Calculated properties

We ran r²SCAN+rVV10 on the etch step (*O)3Si(OH) + HF(g) + HF(g) → (*O)2SiF(OH) + *OH + HF(g) (HF breaking the Si-O back bond, with a second HF as the proton's relay) on amorphous SiO2 surface with 4.1 OH nm⁻² (at a site where one Si atom starts bonded to O at 1.59, O at 1.61, O at 1.64, O at 1.65 Å, 1.45 nm² cell) (remark: not checked against measurements; one patch of a glass that a learned potential made; one site of one small amorphous model; the surface is metastable, as it has a lower form) and found that its co-adsorption energy of both molecules before reaction (negative if bound) is -1.47 eV.